- Te7S2 (No. 5), temperature: 300: Boltzmann equation in r2SCAN+rVV10 average κ_L at room temperature (BTE, r2SCAN) 0.70 W/mK, 300 K lattice thermal conductivity (LTC) in the lowest-κ direction from r2SCAN Boltzmann transport calculations 0.40 W/mK, highest-to-lowest directional ratio of lattice thermal conductivity κ_l at room temperature obtained by solving the BTE with r2SCAN force constants 2.54, mean relative phonon linewidth at room temperature (BTE, r2SCAN) 3.30 %, off-diagonal share of the lattice thermal conductivity at room temperature from r2SCAN Boltzmann transport 11.91 %
- BaSr2Nb4O8Te (No. 11), temperature: 300: Boltzmann equation in r2SCAN average κ_L at room temperature (BTE, r2SCAN) 7.99 W/mK, 300 K lattice thermal conductivity (LTC) in the lowest-κ direction from r2SCAN Boltzmann transport calculations 1.43 W/mK, highest-to-lowest directional ratio of lattice thermal conductivity κ_l at room temperature obtained by solving the BTE with r2SCAN force constants 7.92, mean relative phonon linewidth at room temperature (BTE, r2SCAN) 0.88 %, off-diagonal share of the lattice thermal conductivity at room temperature from r2SCAN Boltzmann transport 3.73 %
- CaGe(BO3)2 (No. 148), temperature: 300: Boltzmann equation in r2SCAN average κ_L at room temperature (BTE, r2SCAN) 13.26 W/mK, r2SCAN phonon thermal conductivity κ_ph in the direction of poorest heat conduction at room temperature 8.70 W/mK, highest-to-lowest directional ratio of lattice thermal conductivity κ_l at room temperature obtained by solving the BTE with r2SCAN force constants 1.80, mean relative phonon linewidth at room temperature (BTE, r2SCAN) 1.09 %, off-diagonal share of the lattice thermal conductivity at room temperature from r2SCAN Boltzmann transport 2.17 %
- Na2In2Bi2Sb5As (No. 11), temperature: 300: Boltzmann equation in r2SCAN average κ_L at room temperature (BTE, r2SCAN) 0.78 W/mK, 300 K lattice thermal conductivity (LTC) in the lowest-κ direction from r2SCAN Boltzmann transport calculations 0.35 W/mK, highest-to-lowest directional ratio of lattice thermal conductivity κ_l at room temperature obtained by solving the BTE with r2SCAN force constants 4.48, mean relative phonon linewidth at room temperature (BTE, r2SCAN) 4.77 %, off-diagonal share of the lattice thermal conductivity at room temperature from r2SCAN Boltzmann transport 13.41 %
- Mg2SnO4 (Cmmm), temperature: 300: Boltzmann equation in r2SCAN+rVV10 average κ_L at room temperature (BTE, r2SCAN) 8.18 W/mK, lowest directional κ_L at room temperature (r2SCAN+vdW) 5.17 W/mK, maximum-to-minimum directional phonon thermal conductivity ratio at room temperature from vdW-corrected r²SCAN 2.6, mean relative phonon linewidth at room temperature (dispersion-corrected r2SCAN) 3.5 %, off-diagonal share of the lattice thermal conductivity at room temperature from r2SCAN Boltzmann transport 4.57 %
- MgAl2Te4 (No. 38), temperature: 300: Boltzmann equation in r2SCAN+rVV10 average κ_L at room temperature (BTE, r2SCAN) 5.89 W/mK, lowest directional κ_L at room temperature (r2SCAN+vdW) 2.60 W/mK, maximum-to-minimum directional phonon thermal conductivity ratio at room temperature from vdW-corrected r²SCAN 3.6, mean relative phonon linewidth at room temperature (dispersion-corrected r2SCAN) 0.9 %, off-diagonal share of the lattice thermal conductivity at room temperature from r2SCAN Boltzmann transport 1.00 %
- RuTe2 (No. 205), temperature: 300, grain: 50: Boltzmann equation in r2SCAN average κ_L at room temperature (BTE, r2SCAN) 17.00 W/mK, 300 K lattice thermal conductivity (LTC) in the lowest-κ direction from r2SCAN Boltzmann transport calculations 17.00 W/mK, highest-to-lowest directional ratio of lattice thermal conductivity κ_l at room temperature obtained by solving the BTE with r2SCAN force constants 1.00, mean relative phonon linewidth at room temperature (BTE, r2SCAN) 0.21 %, off-diagonal share of the lattice thermal conductivity at room temperature from r2SCAN Boltzmann transport 2.01 %, isotropically averaged lattice contribution to the thermal conductivity for a crystallite size of 50 nm at room temperature (DFT, r2SCAN) 7.6 W/mK
- 4H-ZnS, temperature: 300: Boltzmann equation in r2SCAN average κ_L at room temperature (BTE, r2SCAN) 31.03 W/mK, r2SCAN phonon thermal conductivity κ_ph in the direction of poorest heat conduction at room temperature 30.1 W/mK, highest-to-lowest directional ratio of lattice thermal conductivity κ_l at room temperature obtained by solving the BTE with r2SCAN force constants 1.05, mean relative phonon linewidth at room temperature (BTE, r2SCAN) 1.83 %, off-diagonal share of the lattice thermal conductivity at room temperature from r2SCAN Boltzmann transport 0.51 %; vs expt.: ZnS (phase not stated): thermal conductivity 27 W/(m K) (polycrystal, CVD, multispectral grade)
- CeGeO4 (No. 88), temperature: 300: Boltzmann equation in r2SCAN average κ_L at room temperature (BTE, r2SCAN) 7.06 W/mK, r2SCAN phonon thermal conductivity κ_ph in the direction of poorest heat conduction at room temperature 6.10 W/mK, highest-to-lowest directional ratio of lattice thermal conductivity κ_l at room temperature obtained by solving the BTE with r2SCAN force constants 1.23, mean relative phonon linewidth at room temperature (BTE, r2SCAN) 1.48 %, off-diagonal share of the lattice thermal conductivity at room temperature from r2SCAN Boltzmann transport 5.13 %
- Ag2MgGeTe4 (No. 82), temperature: 300: Boltzmann equation in r2SCAN average κ_L at room temperature (BTE, r2SCAN) 1.07 W/mK, 300 K lattice thermal conductivity (LTC) in the lowest-κ direction from r2SCAN Boltzmann transport calculations 1.06 W/mK, highest-to-lowest directional ratio of lattice thermal conductivity κ_l at room temperature obtained by solving the BTE with r2SCAN force constants 1.01, mode-averaged phonon linewidth normalized by frequency at room temperature with the r2SCAN meta-GGA 4.0 %, off-diagonal share of the lattice thermal conductivity at room temperature from r2SCAN Boltzmann transport 7.39 %
- Na2AuAs (No. 63), temperature: 300: Boltzmann equation in r2SCAN+rVV10 average κ_L at room temperature (BTE, r2SCAN) 1.43 W/mK, 300 K lattice thermal conductivity (LTC) in the lowest-κ direction from r2SCAN Boltzmann transport calculations 1.22 W/mK, highest-to-lowest directional ratio of lattice thermal conductivity κ_l at room temperature obtained by solving the BTE with r2SCAN force constants 1.46, mean relative phonon linewidth at room temperature (BTE, r2SCAN) 4.42 %, off-diagonal share of the lattice thermal conductivity at room temperature from r2SCAN Boltzmann transport 10.12 %
- BeSiO3 (No. 72), temperature: 300: Boltzmann equation in r2SCAN average κ_L at room temperature (BTE, r2SCAN) 31.41 W/mK, 300 K lattice thermal conductivity (LTC) in the lowest-κ direction from r2SCAN Boltzmann transport calculations 25.88 W/mK, highest-to-lowest directional ratio of lattice thermal conductivity κ_l at room temperature obtained by solving the BTE with r2SCAN force constants 1.48, mean relative phonon linewidth at room temperature (BTE, r2SCAN) 0.80 %, off-diagonal share of the lattice thermal conductivity at room temperature from r2SCAN Boltzmann transport 2.00 %
- Tl2InGaTe4 (No. 121), temperature: 300: Boltzmann equation in r2SCAN+rVV10 average κ_L at room temperature (BTE, r2SCAN) 0.48 W/mK, 300 K lattice thermal conductivity (LTC) in the lowest-κ direction from r2SCAN Boltzmann transport calculations 0.30 W/mK, highest-to-lowest directional ratio of lattice thermal conductivity κ_l at room temperature obtained by solving the BTE with r2SCAN force constants 2.90, mean relative phonon linewidth at room temperature (BTE, r2SCAN) 6.09 %, off-diagonal share of the lattice thermal conductivity at room temperature from r2SCAN Boltzmann transport 15.01 %
- Ga2GeTe2 (R3m), temperature: 300: Boltzmann equation in r2SCAN+rVV10 average κ_L at room temperature (BTE, r2SCAN) 11.21 W/mK, mean relative phonon linewidth at room temperature (BTE, r2SCAN) 0.58 %, off-diagonal share of the lattice thermal conductivity at room temperature from r2SCAN Boltzmann transport 0.42 %
- Rb4Cd7In3Sb13 (No. 160), temperature: 300: Boltzmann equation in r2SCAN+rVV10 average κ_L at room temperature (BTE, r2SCAN) 0.83 W/mK, 300 K lattice thermal conductivity (LTC) in the lowest-κ direction from r2SCAN Boltzmann transport calculations 0.82 W/mK, highest-to-lowest directional ratio of lattice thermal conductivity κ_l at room temperature obtained by solving the BTE with r2SCAN force constants 1.05, mean relative phonon linewidth at room temperature (dispersion-corrected r2SCAN) 2.5 %
- Ba2SrAu2Al2O5 (No. 24), temperature: 300: Boltzmann equation in r2SCAN average κ_L at room temperature (BTE, r2SCAN) 0.82 W/mK, 300 K lattice thermal conductivity (LTC) in the lowest-κ direction from r2SCAN Boltzmann transport calculations 0.78 W/mK, highest-to-lowest directional ratio of lattice thermal conductivity κ_l at room temperature obtained by solving the BTE with r2SCAN force constants 1.10, mode-averaged phonon linewidth normalized by frequency at room temperature with the r2SCAN meta-GGA 3.4 %, off-diagonal share of the lattice thermal conductivity at room temperature from r2SCAN Boltzmann transport 35.00 %
- normal spinel MgAl2O4, temperature: 300: Boltzmann equation in r2SCAN average κ_L at room temperature (BTE, r2SCAN) 35.69 W/mK, 300 K lattice thermal conductivity (LTC) in the lowest-κ direction from r2SCAN Boltzmann transport calculations 35.69 W/mK, highest-to-lowest directional ratio of lattice thermal conductivity κ_l at room temperature obtained by solving the BTE with r2SCAN force constants 1.00, mean relative phonon linewidth at room temperature (BTE, r2SCAN) 0.77 %, off-diagonal share of the lattice thermal conductivity at room temperature from r2SCAN Boltzmann transport 3.40 %; vs expt.: thermal conductivity 15.1 W/(m K) (spinel, ceramic)
- BaSe2 (No. 15), temperature: 300: Boltzmann equation in r2SCAN+rVV10 average κ_L at room temperature (BTE, r2SCAN) 1.91 W/mK, highest-to-lowest directional ratio of lattice thermal conductivity κ_l at room temperature obtained by solving the BTE with r2SCAN force constants 1.52, off-diagonal share of the lattice thermal conductivity at room temperature from r2SCAN Boltzmann transport 5.77 %
- LiPN2 (I-42d), temperature: 300, grain: 20: Boltzmann equation in r2SCAN average κ_L at room temperature (BTE, r2SCAN) 45.68 W/mK, 300 K lattice thermal conductivity (LTC) in the lowest-κ direction from r2SCAN Boltzmann transport calculations 43.15 W/mK, highest-to-lowest directional ratio of lattice thermal conductivity κ_l at room temperature obtained by solving the BTE with r2SCAN force constants 1.18, mean relative phonon linewidth at room temperature (BTE, r2SCAN) 0.50 %, off-diagonal share of the lattice thermal conductivity at room temperature from r2SCAN Boltzmann transport 0.94 %, isotropically averaged lattice contribution to the thermal conductivity for a crystallite size of 20 nm at room temperature (DFT, r2SCAN) 11.8 W/mK
- Al6Ge4O15 (R3), temperature: 300: Boltzmann equation in r2SCAN average κ_L at room temperature (BTE, r2SCAN) 24.27 W/mK, r2SCAN phonon thermal conductivity κ_ph in the direction of poorest heat conduction at room temperature 15.61 W/mK, ratio of the largest to the smallest principal lattice thermal conductivity at room temperature calculated with r2SCAN 1.8, mode-averaged phonon linewidth normalized by frequency at room temperature with the r2SCAN meta-GGA 0.8 %, off-diagonal share of the lattice thermal conductivity at room temperature from r2SCAN Boltzmann transport 1.68 %
- CuTaWSe4 (No. 31), temperature: 300: Boltzmann equation in r2SCAN average κ_L at room temperature (BTE, r2SCAN) 9.74 W/mK, 300 K lattice thermal conductivity (LTC) in the lowest-κ direction from r2SCAN Boltzmann transport calculations 3.72 W/mK, highest-to-lowest directional ratio of lattice thermal conductivity κ_l at room temperature obtained by solving the BTE with r2SCAN force constants 3.51, mean relative phonon linewidth at room temperature (BTE, r2SCAN) 1.17 %, off-diagonal share of the lattice thermal conductivity at room temperature from r2SCAN Boltzmann transport 0.79 %
- GaSnSbO6 (No. 102), temperature: 300: Boltzmann equation in r2SCAN average κ_L at room temperature (BTE, r2SCAN) 24.57 W/mK, r2SCAN phonon thermal conductivity κ_ph in the direction of poorest heat conduction at room temperature 22.9 W/mK, highest-to-lowest directional ratio of lattice thermal conductivity κ_l at room temperature obtained by solving the BTE with r2SCAN force constants 1.22, mean relative phonon linewidth at room temperature (BTE, r2SCAN) 1.00 %, off-diagonal share of the lattice thermal conductivity at room temperature from r2SCAN Boltzmann transport 1.89 %
- DySi3O (No. 164), temperature: 300: Boltzmann equation in r2SCAN+rVV10 average κ_L at room temperature (BTE, r2SCAN) 18.06 W/mK, lowest directional κ_L at room temperature (r2SCAN+vdW) 4.94 W/mK, maximum-to-minimum directional phonon thermal conductivity ratio at room temperature from vdW-corrected r²SCAN 5, mean relative phonon linewidth at room temperature (dispersion-corrected r2SCAN) 0.7 %, off-diagonal share of the lattice thermal conductivity at room temperature from r2SCAN Boltzmann transport 1.52 %
- MgCd2ZnSb4 (No. 7), temperature: 300: Boltzmann equation in r2SCAN average κ_L at room temperature (BTE, r2SCAN) 1.21 W/mK, 300 K lattice thermal conductivity (LTC) in the lowest-κ direction from r2SCAN Boltzmann transport calculations 1.08 W/mK, highest-to-lowest directional ratio of lattice thermal conductivity κ_l at room temperature obtained by solving the BTE with r2SCAN force constants 1.28, mean relative phonon linewidth at room temperature (BTE, r2SCAN) 4.20 %, off-diagonal share of the lattice thermal conductivity at room temperature from r2SCAN Boltzmann transport 10.43 %
- Tl2AlHf(AsO4)3 (No. 198), temperature: 300: Boltzmann equation in r2SCAN average κ_L at room temperature (BTE, r2SCAN) 0.97 W/mK, 300 K lattice thermal conductivity (LTC) in the lowest-κ direction from r2SCAN Boltzmann transport calculations 0.97 W/mK, highest-to-lowest directional ratio of lattice thermal conductivity κ_l at room temperature obtained by solving the BTE with r2SCAN force constants 1.00, mode-averaged phonon linewidth normalized by frequency at room temperature with the r2SCAN meta-GGA 3.6 %, proportion of the phonon thermal conductivity due to interband tunnelling at room temperature in r2SCAN 56 %
- Ag2CuTaTe4 (No. 111), temperature: 300: Boltzmann equation in r2SCAN average κ_L at room temperature (BTE, r2SCAN) 2.65 W/mK, 300 K lattice thermal conductivity (LTC) in the lowest-κ direction from r2SCAN Boltzmann transport calculations 2.38 W/mK, highest-to-lowest directional ratio of lattice thermal conductivity κ_l at room temperature obtained by solving the BTE with r2SCAN force constants 1.34, mean relative phonon linewidth at room temperature (BTE, r2SCAN) 2.44 %, off-diagonal share of the lattice thermal conductivity at room temperature from r2SCAN Boltzmann transport 1.48 %
- GeSi2As (No. 166), temperature: 300: Boltzmann equation in r2SCAN+D4 average κ_L at room temperature (BTE, r2SCAN) 37.74 W/mK, lowest directional κ_L at room temperature (r2SCAN+vdW) 3.01 W/mK, highest-to-lowest directional ratio of lattice thermal conductivity κ_l at room temperature obtained by solving the BTE with r2SCAN force constants 18.31, mean relative phonon linewidth at room temperature (dispersion-corrected r2SCAN) 0.4 %, off-diagonal share of the lattice thermal conductivity at room temperature from r2SCAN Boltzmann transport 0.34 %
- ZnBeO2 (I-42d), temperature: 300, grain: 20: Boltzmann equation in r2SCAN average κ_L at room temperature (BTE, r2SCAN) 26.63 W/mK, 300 K lattice thermal conductivity (LTC) in the lowest-κ direction from r2SCAN Boltzmann transport calculations 23.50 W/mK, highest-to-lowest directional ratio of lattice thermal conductivity κ_l at room temperature obtained by solving the BTE with r2SCAN force constants 1.20, mean relative phonon linewidth at room temperature (BTE, r2SCAN) 0.89 %, off-diagonal share of the lattice thermal conductivity at room temperature from r2SCAN Boltzmann transport 1.14 %, isotropically averaged lattice contribution to the thermal conductivity for a crystallite size of 20 nm at room temperature (DFT, r2SCAN) 5.8 W/mK
- RaCu2SnTe4 (No. 152), temperature: 300: Boltzmann equation in r2SCAN+rVV10 average κ_L at room temperature (BTE, r2SCAN) 0.77 W/mK, 300 K lattice thermal conductivity (LTC) in the lowest-κ direction from r2SCAN Boltzmann transport calculations 0.75 W/mK, highest-to-lowest directional ratio of lattice thermal conductivity κ_l at room temperature obtained by solving the BTE with r2SCAN force constants 1.09, mean relative phonon linewidth at room temperature (BTE, r2SCAN) 3.36 %, off-diagonal share of the lattice thermal conductivity at room temperature from r2SCAN Boltzmann transport 18.06 %
- Al3V8(BO3)11 (No. 155), temperature: 300: Boltzmann equation in r2SCAN (remark: without scattering by spins) average κ_L at room temperature (BTE, r2SCAN) 15.77 W/mK
- NaAlO2 (No. 194), temperature: 300, grain: 20: Boltzmann equation in r2SCAN average κ_L at room temperature (BTE, r2SCAN) 21.84 W/mK, 300 K lattice thermal conductivity (LTC) in the lowest-κ direction from r2SCAN Boltzmann transport calculations 13.17 W/mK, highest-to-lowest directional ratio of lattice thermal conductivity κ_l at room temperature obtained by solving the BTE with r2SCAN force constants 1.99, mean relative phonon linewidth at room temperature (BTE, r2SCAN) 1.11 %, off-diagonal share of the lattice thermal conductivity at room temperature from r2SCAN Boltzmann transport 1.44 %, isotropically averaged lattice contribution to the thermal conductivity for a crystallite size of 20 nm at room temperature (DFT, r2SCAN) 11.5 W/mK
- CdAlSbSe (No. 160), temperature: 300: Boltzmann equation in r2SCAN+rVV10 average κ_L at room temperature (BTE, r2SCAN) 8.72 W/mK, 300 K lattice thermal conductivity (LTC) in the lowest-κ direction from r2SCAN Boltzmann transport calculations 7.51 W/mK, highest-to-lowest directional ratio of lattice thermal conductivity κ_l at room temperature obtained by solving the BTE with r2SCAN force constants 1.24, mean relative phonon linewidth at room temperature (BTE, r2SCAN) 1.07 %, off-diagonal share of the lattice thermal conductivity at room temperature from r2SCAN Boltzmann transport 0.63 %